Si2Sn in I4/mmm, -0.75% equibiaxial strain in (110) by MACE-MPA-0 (machine-learned potential) -> mean atomic volume 20 Å³/atom
GaN3Sc2 in P-3m1 by DFT (PBEsol) -> ΔEf -1.4 eV per atom